Computed values

Calculations on the Ge_Si–Si_i complex in diamond cubic elemental silicon (charge +2, C2v symmetry, atom: the defect's Si, with 9 Si and 1 Ge as neighbours) with DFT (r2SCAN) yield an Einstein frequency along the stiffest axis (all other atoms fixed) of 243 1/cm, an Einstein-oscillator wavenumber ν̃_E for one atom vibrating along its second-stiffest axis in an otherwise rigid lattice of 240 1/cm, an Einstein wavenumber along the softest principal axis (all other atoms fixed) of 240 1/cm and a highest local vibrational mode (LVM) frequency with only this atom allowed to move (64-site supercell, single-k-point sampling) of 244 1/cm.
With LC-ωPBE-D3(BJ)/SMD//B3LYP-D4, we obtain for the aqueous cleavage of the Si-O bond of Si(OH)2-O in the ring Si(OH)2O(SiH2O)4 (a cluster model of SiO2) by water (extra explicit H2O: 3, medium: pure water, mechanism: associative) (remark: this method missed its lab check) a free energy of the pre-reaction complex with respect to the isolated reactants at 25 °C of 8.3 kJ mol⁻¹, an activation free energy from the separated reactants to the first transition state (Si–O bond formation) at 25 °C of 51.8 kJ mol⁻¹, a relative Gibbs energy of intermediate 1 (adduct, 25 °C, separated reactants = 0) of 48.4 kJ mol⁻¹, a Gibbs free energy change from the separated reactants to the second intermediate, an adduct, at 25 °C of 78.3 kJ mol⁻¹, a Gibbs energy of the third reaction intermediate (adduct) minus the summed Gibbs energies of the individual reactants at 25 °C of 71.5 kJ mol⁻¹ and a relative Gibbs energy of the post-reaction complex (25 °C, separated reactants as zero) of 23.4 kJ mol⁻¹.
Calculations on the reaction CH* → C* + H* on Rh(111) with harmonic transition-state theory on RPBE//rev-vdW-DF2 yield a log10 k_fwd (s⁻¹) at 200 °C of 2.7, a log10 k_fwd (s⁻¹) at 300 °C of 4.5, a log10 k_fwd (s⁻¹) at 400 °C of 5.9 and a log10 of the reverse rate coefficient in s⁻¹ per surface site at 300 °C, for unit coverages of the reacting species of 7.0.
With transition-state theory on optB88-vdW//r²SCAN+rVV10, we obtain for the reaction [C4H9S]* + Hf(NMe2)4 → NMe2* + [C4H9S]Hf(NMe2)3* (Hf(NMe2)4 = tetrakis(dimethylamido)hafnium) at a full inhibitor layer of diethyl sulfide (bound by Et2S → C4H9S* + ½ H2; 2.7 per nm²), less one molecule per cell, on bare (111) face of copper (10 Pa gas pressure, 1.48 nm² cell) (remark: not checked against measurements; with estimated vibrations) a log10 of the first-order rate constant for reaction of the adsorbed species, in s⁻¹, at 250 °C of -7.6.
Calculations on the reaction NbF5* + H* → NbF4* + HF* on Si-terminated NbSi2(10-12) with rev-vdW-DF2 (remark: this method missed its lab check; the saddle is only one stage's, and another may be higher; the barrier may be too low, as DFT didn't follow the whole path; DFT didn't follow the whole path) yield a reaction barrier referenced to the separately adsorbed reactants of 1.79 eV.
With HSE06 on r²SCAN geometries, we obtain for an O atom (bonded to 3 In and 1 Zn; 3.51 Å from the defect) at interstitial H (charge -1; as a hydroxyl; nearest metals In at 2.7 Å, In at 2.8 Å, In at 2.8 Å, In at 2.8 Å and In at 2.9 Å) in amorphous In-Zn oxide (In:Zn = 5:1) (remark: such values missed their lab check; a learned potential made the glass; metals trap two of the electrons, and in HSE06 such forms are almost never as stable as charge +1; includes a lasting rearrangement of the glass) a ¹⁷O C_Q of 2.09 MHz.
Calculations on [Ru(C2F3O2)(H2O)5]²⁺(aq) (octahedral, doublet, ligand bound by 1 carboxyl O; ligand, in any protonation state: trifluoroacetate) with ωB97M-V/SMD//B3LYP-D4 with no outer waters yield a Wiberg index of the ruthenium–carboxyl oxygen bond of 0.47, a smallest Ru–O(water) Wiberg bond index (WBI) of 0.33 and a maximum Ru–OH₂ Wiberg bond index of 0.41.
Calculations on a near-interfacial H_i defect in the SiO2-on-Si(001) structure (model #2) (0.4 Å from interface 2 into the Si, q = +1: bonded to 2 Si, q = -1: bonded to 1 Si) with TASK (remark: one site in one model; its depth differs with its charge; the same calculation in HSE06 missed its lab check) yield an ε(+1/-1) − E_VBM, Si of 0.61 eV.
Calculations on an F atom (bonded to Si, and to Hf of the surface; one of 2 alike) of intact adsorbed SiF4 on monoclinic HfO2(-111) hydroxylated to 2.3 bridged and 2.3 terminal OH groups/nm² (adsorbed at an areal density of 0.76/nm²) with PBEsol ΔSCF on r²SCAN+rVV10 geometries (remark: its lab check passed, but had no case like this) yield a F 1s core-level binding energy (CLBE, from the surface's pre-adsorption vacuum level, aligned to one measured peak) of 690.69 eV.
With DFT (PBEsol), we obtain for the band of the O-H stretch of weakly hydrogen-bonded OH bonded to Si (5 modes per cell) on α-quartz SiO2(10-10) with 7.6 vicinal silanols per nm² (A_cell = 1.3 nm²) (remark: not checked against measurements) an infrared intensity per cell for polarization perpendicular to the surface of 32 km/mol.
With r²SCAN+rVV10, we obtain for the reaction H* + H* → H2(g) (recombinative desorption) at two bonded surface atoms (Al-H and N-H) on AlN (10-10) surface, otherwise clean (lateral cell area of 1.23 nm²) a TS distance between the two H atoms that become bonded of 0.93 Å, a transition-state interatomic distance of the Al–H bond broken in the reaction of 1.83 Å, a transition-state interatomic distance of the N–H bond broken in the reaction of 1.58 Å and a lower-bound estimate of the transition structure's imaginary frequency of 921 1/cm.
Calculations on gaseous Zr2(acac)2(OiPr)6 in the saturated vapor over solid Zr2(acac)2(OiPr)6 (molecular crystal, space group P-1, Z = 1 in the primitive cell) with r²SCAN-D4//rev-vdW-DF2 (remark: the same calculation in rev-vdW-DF2 missed its lab check on differences between like compounds; melting and decomposition are ignored; this method overstates metal-organics' vapor pressures, on average over tenfold; the volume may be wrong, to judge by measurements) yield a mole fraction at the temperature giving a vapor pressure of 1 Torr of 1.
With RPBE + defect scattering theory, we obtain for Ru_Mo in cubic molybdenum in Im-3m a specific residual resistivity (dilute limit) of 2.47 μΩ cm per at.%.
With optB88-vdW//r²SCAN+rVV10, we obtain for the reaction O-H* + Mo(NtBu)2(NMe2)2 → O-Mo(NtBu)2(NMe2)* + HNMe2 (Mo(NtBu)2(NMe2)2 = bis(tert-butylimido)bis(dimethylamido)molybdenum) at a full inhibitor layer of ethanol (bound by EtOH + OH* → C2H5O* + H2O; 5.4 per nm²), less one molecule per cell, on OH-terminated amorphous Al2O3 (7.2 OH nm⁻²) (slab cell with a surface area of 1.11 nm²) (remark: not checked against measurements; one patch of a glass that a learned potential made; the slab has a lower form; the top may be a constrained point on the way into the layer) a ΔE‡ relative to the separated reactants of 0.83 eV and a ΔE_TS, inhibited minus uninhibited surface, each at its best site of 2.10 eV.
Calculations on the V_Ti–B complex in orthorhombic titanium disilicide in Fddd (B coordination: 4 Si + 2 Ti, vacancy E_f included, B ref.: B2H6 with H2 evolved, Ti ref.: pure element) with RPBE on rescaled r²SCAN geometries (remark: not checked against measurements) yield a dissolution energy neglecting zero-point vibrations of 4.35 eV and an E_sol incl. r2SCAN ZPE of 4.03 eV.
Calculations on the reaction Hf(NMe2)4 → Hf(NMe2)3* + NMe2* (Hf(NMe2)4 = tetrakis(dimethylamido)hafnium) at a full inhibitor layer of benzotriazole (bound by benzotriazole → C6H5N3*; 2.0 per nm²) on bare W(110) (1.48 nm² cell) with optB88-vdW//r²SCAN+rVV10 (remark: not checked against measurements) yield a ΔE‡ relative to the separated reactants of 0.76 eV, a ΔE‡ (from the adsorbed state) of 2.02 eV, a ΔE_TS, inhibited minus uninhibited surface, each at its best site of 3.73 eV and a reaction energy from the separated reactants to the adsorbed products of -1.34 eV.
Calculations on substitutional gold on an tantalum site in a-Ta50C25N25 (sample mean, one value per site) with DFT (r2SCAN) (remark: not checked against measurements; a learned potential made the glass; some hops don't start from their lowest state; some hops differ from the host atom's; only 1 site gave a value; sites were chosen for an easy hop of the host's atom) yield a ΔQ relative to Ta self-diffusion (ΔE_m − E_b, vacancy mechanism, E_b > 0 for attraction) of -1.30 eV.
Calculations on the recoil ejection of MoO6S from the surface of monolayer of MoS2, then modified (added O: 5.7 per nm²) (single trajectory, recoil energy 2.389 eV, whole MoO6S group kicked along the outward surface normal, 1 Mo–O bond to the surface, group's Mo atom 2.66 Å below the topmost atom, 1.40 nm² cell, 0 K) with r²SCAN molecular dynamics (remark: may be off, as the trajectory didn't conserve energy well) yield an attractive force drawing MoO6S back to the surface after 38.04 fs of 2.17 eV/Å, an attractive force drawing MoO6S back to the surface after 92.04 fs of 1.16 eV/Å and an attractive force drawing MoO6S back to the surface after 170.04 fs of 0.08 eV/Å.
With DFT (r2SCAN), we obtain for N_O in a-InGaZnO4 (cooling rate 3 K/ps) (charge +1, as N bonded to an O, with O bonded to Ga at 1.90 Å, Ga at 2.07 Å, and N bonded to In at 2.04 Å, In at 2.08 Å) (remark: a learned potential made the glass) an O-N bond length of 1.517 Å, a highest harmonic wavenumber of the defect with the host atoms frozen of 794 1/cm, a Bader charge of that O of -0.93 e and a Bader charge of that N of -0.87 e.
Calculations on Rh_Si in β-trisilicon tetranitride in P6_3/m (lowest-energy structure taken separately for each charge) with DD-r²SCAN (remark: not checked against measurements) yield a relaxation volume in charge state +1 with the Fermi level at the valence band maximum of 5.3 Å³, a relaxation volume of the defect with charge +1, electron chemical potential at the CBM of 7.6 Å³, a biaxial strain coefficient of the formation energy ((001) plane, tensile strain positive) in charge state +1, Fermi energy at the valence-band maximum of -105 meV/%, a strain sensitivity of the defect formation energy under [100] uniaxial tensile stress, signed minimum over orientations (q = +1, Fermi level at VBM) of -78 meV/% and a maximum strain derivative of the defect formation energy over orientations, uniaxial tension along [100], charge state +1, Fermi level at the VBM of 8 meV/%.
Calculations on gaseous Co(allyl) (name: (allyl)cobalt) with ωB97M-V//ωB97X-D3(BJ) (remark: spin-contaminated) yield a C 2p weight in the hole orbital created by vertical ionization of 76 %, a Co 3d weight in the hole orbital created by vertical ionization of 16 %, a contribution from outside the free atoms' occupied shells to the orbital emptied by vertical ionisation of 6 % and a root-mean-square (RMS) radius of the orbital from which the electron is removed in vertical ionization of 1.8 Å.
Calculations on the reaction CuCl* + Al* → AlCl* + Cu* on Al-terminated θ-CuAl2(001) with r²SCAN+rVV10//rev-vdW-DF2 (remark: this method puts whole depositions too far uphill; the surface itself rearranges) yield a reaction energy for separately adsorbed reactants and products of 0.19 eV.
With DFT (r2SCAN), we obtain for a Si dangling bond (backed by three N) near the interface of Si3N4 on the polar faces of GaN (5.1 Å into the amorphous Si3N4 from interface 2, the N face, (000-1), of GaN against Si3N4) (remark: one site in one model; the glass itself may hold the carrier; the same calculation in HSE06 missed its lab check) a (+1/0) charge transition level above the VBM of GaN of 0.97 eV.
Calculations on substitutional point defect Sb_N in an unsupported h-BN monolayer with r²SCAN+rVV10 yield a ground-state charge for electron chemical potential at midgap of 0.00 e.
With PBE0-D3(BJ)/SMD//B3LYP-D4, we obtain for hydrolysis of the Sn–O bond in the SnO2 cluster model Sn(OH)3-OSn(OH)3 by H2O in aqueous solution (hydrolysis pathway, in pure water, 2 extra water molecules treated explicitly) (remark: this method missed its lab check; includes the metal's uptake of water; the metal may hold too few waters; forms with a further bridge, which can be much lower, were left out) a free energy of the pre-reaction complex with respect to the isolated reactants at 25 °C of -59.9 kJ mol⁻¹ and a relative Gibbs energy of the post-reaction complex (25 °C, separated reactants as zero) of -26.3 kJ mol⁻¹.
Calculations on atomic F coadsorbed with 16.4 preadsorbed B atoms per nm² on Ir(211) (lateral cell area: 1.09 nm²) with rev-vdW-DF2 yield a Bader net charge Q_ads of -0.83 e, a work function change upon adsorption, ΔΦ of 0.01 eV and a highest adsorbate normal-mode frequency (harmonic approximation) of 708 1/cm.
Calculations on the reactant-complex minimum on the gas-phase potential energy surface for MoF6 + cyclo[NHSiH2NHSiH2] → Mo(NHSiH2NHSiH2F)F5 (singlet; second reactant: a molecular model of a silazane ring of two Si; surface modeled: silicon nitride) with ωB97X-D3(BJ) (remark: a structure keeps a stray imaginary mode) yield a ΔS(298 K, 1 bar) relative to separated reactants of -170.0 J/(mol K).
Calculations on gaseous Mg(NMe2) (name: (dimethylamido)magnesium) with PBE0-D3(BJ)//ωB97X-D3(BJ) (remark: not checked against measurements) yield a VIE of 7.17 eV, an E(neutral) − E(anion) with both at the neutral equilibrium geometry of 1.03 eV, an electron affinity (adiabatic) of 1.14 eV and a vertical detachment energy of the anion of 1.16 eV.
With r²SCAN+rVV10, we obtain for HF on H-terminated Ge(110), all top-layer Ge dangling bonds capped by H (0.74 intact molecules per nm²) a slab deformation energy of 0.01 eV, a deformation energy of the adsorbate of 0.01 eV, an adsorbate-slab interaction energy, excluding deformation energies of -0.18 eV, a non-local van der Waals contribution to the adsorption energy of -0.05 eV, a change in zero-point energy upon adsorption of 0.04 eV and a harmonic wavenumber of the highest-frequency adsorbate mode of 3819 1/cm.
With transition-state theory with Eckart tunneling on ωB97M-V//ωB97X-D3(BJ), we obtain for the gas-phase reaction RuCp2 + SiH(OSiH3)3 → RuHCp + Si(OSiH3)3(cyclo[CHCHCHCHCH]) (second reactant: a molecular model of a hydride; surface modeled: silica) (remark: not checked against measurements; in ωB97M-V at 300 °C it's limited by the products' separation, so only an upper bound) a base-10 logarithm of the high-pressure-limit probability of reaction per collision at 100 °C of -43.6, a base-10 logarithm of the high-pressure-limit probability of reaction per collision at 200 °C of -33.9, a base-10 logarithm of the high-pressure-limit probability of reaction per collision at 300 °C of -27.6 and a base-10 logarithm of the high-pressure-limit probability of reaction per collision at 400 °C of -23.2.
Calculations on an isolated Rb⁰–Pt⁰ atom pair (energies in the center-of-mass system, collision at zero impact parameter, lowest state found) with scalar-relativistic LDA (remark: not checked against measurements; lacks spin-orbit coupling, which matters here) yield a distance of closest approach r_0 at E = 1 eV of 1.846 Å, a distance of closest approach r_0 at E = 3 eV of 1.770 Å, a distance of closest approach r_0 at E = 10 eV of 1.620 Å, a distance of closest approach r_0 at E = 30 eV of 1.425 Å and a distance of closest approach r_0 at E = 100 eV of 1.176 Å.
Calculations on the N_O–V_Zn complex in wurtzite zinc(II) oxide in P6_3mc (charge +1, spin 1, about C1 symmetry, nucleus: Zn with 3 O at 1.92 to 1.94 Å and 1 N at 2.16 Å, 2.16 Å from the atom with the most spin) with hybrid DFT (HSE06) (remark: the isotropic part lacks core polarization) yield a ⁶⁷Zn isotropic hyperfine interaction A_iso of 16.3 MHz and a ⁶⁷Zn dipolar hyperfine coupling T (A∥ = a_iso + 2T) of 3.10 MHz.